Simulation summary

Q: What does DFT (LDA) give for a sheet of Lu2SnCl2 (P-3m1) (1 layer)?
A: The cleavage energy is 0.1 J/m².

Task: estimate the PET-MAD-S 1.6+D3(BJ) (machine-learned potential) result for a 2D form of Pd$_{3}$V$_{2}$S$_{8}$ (P$\bar{3}$m1) (1 layer thick).
Answer: cleavage energy 0.6 J/m²

Q: What does rVV10 give for a sheet of TiTe2 (P63mc) (1 layer)?
A: The cleavage energy is 0.4 J/m².

Q: What does rVV10 give for a sheet of Lu2PbCl2 (R-3m) (1 layer)?
A: The cleavage energy is 0.3 J/m².

Task: estimate the rVV10 result for a sheet of HfSTe (P2/m) (2 layers).
Answer: cleavage energy 0.4 J/m²

Q: What does r2SCAN+D3(BJ) give for a 2D form of ordered In$_{0.5}$Al$_{0.5}$Cl$_{3}$ (C2) (2-layer)?
A: The cleavage energy is 0.2 J/m².

Q: What does rVV10 give for a sheet of Bi4Sb2Se4Te5 (Cm) (2 layers)?
A: The cleavage energy is 0.4 J/m².

Q: What does r2SCAN+rVV10 give for a 2D form of PbClI (P3m1) (2-layer)?
A: The cleavage energy is 0.2 J/m².